Calculated properties

Calculations on GaZnTiHf [No. 119] with PET-OMAD-S (machine-learned potential) (remark: without LO-TO splitting) yield a highest zone-center phonon of 239 cm-1.

With r2SCAN+rVV10, we obtain for a (10-10) slab of PbCuY [No. 186] (d_slab = 3.9 Å) a density of states within about 0.2 eV of the Fermi level of 0.685 states/eV per atom.